ZrTaCr2O8 (space group Cmmm), neutral Cr vacancy, 24-atom cell by r²SCAN => mean outward relaxation of the nearest neighbours around the defect 0.256 Å, greatest distance moved by any host atom 0.446 Å
PdCuLaSb2 (space group No. 67), Bi_Sb center (4-fold site), 1-in-12 replacement by HISS => DOS within ~0.4 eV of E_F 0.280 states/eV per atom
InMgSr3 (space group No. 63) by r2SCAN+SOC => heat of formation -0.27 eV atom⁻¹
IrLaGeN(100) (space group No. 129), film thickness 6.0 Å by HSE => work function 3.43 eV
ordered In0.75Ga0.25Te0.125Se0.875, Si_In center (site 3 of 6) in a sheet, 1-in-12 replacement by r2SCAN-L (remark: doubtful) => work function 3.79 eV
ReSrO3(110) (space group No. 12), film thickness 15.6 Å by HSEsol+SOC => valence band maximum below the vacuum level 4.06 eV
Mo2SSe2Te, Cl substituting for S in a sheet, 1 in 6 by HSE => theoretical max. energy gap near E_F 1.540 eV, theoretical electronic gap between occupied and empty levels 0.000 eV
Zr3MoRu2Si3 (space group Cm), Ta substituting for Zr (site 1 of 2), 1 in 9 by rMS-RPBEl (remark: doubtful: it includes the strain energy of another functional's geometry) => ΔE_sub 0.75 eV
GaTi2C (space group No. 166), neutral v_C center, simulation box of 28 atoms by GGA-PBEsol => DOS within ~0.4 eV of E_F 0.533 states/eV per atom
TaB2(100) (space group No. 141), film thickness 7.9 Å by HISS (remark: doubtful: it includes the strain energy of another functional's geometry) => surface energy per unit area 2.71 J/m^2
Sn3Pb4Se2Te5 (space group No. 8), In_Pb center (site 4 of 4), 1-in-12 replacement by HSE => theoretical max. energy gap near E_F 0.299 eV, theoretical electronic gap between occupied and empty levels 0.000 eV
Al3Ni2Mn, film, in (110) orientation,, thickness of about 8 Å, with substitution of the outermost Al by Ga by HSE => magnetization M 0.54 μ_B/atom
Sn2Au2Sr(010) (space group No. 11), film thickness 6.9 Å by r2SCAN+SOC => work function 3.90 eV
Rb2TeO2F4, film, in (110) orientation,, thickness ≈ 10 Å, indexed as {10-10} in the underlying hexagonal cell, Tl substituted for the outermost Rb by HSE => CBM depth below vacuum 2.81 eV
ordered Cd0.25Zn0.75Te(010) (space group No. 8), film thickness 10.9 Å by HSE => CBM depth below vacuum 3.31 eV
Hf5MnSb2 (space group I4/mcm), (101) surface, 4.9 Å film by GGA-PBEsol => average nearest-neighbor distance ⟨d_NN⟩ 2.611 Å, height difference between the highest and lowest nuclei in the film 3.628 Å, shortest nearest-neighbor distance 2.110 Å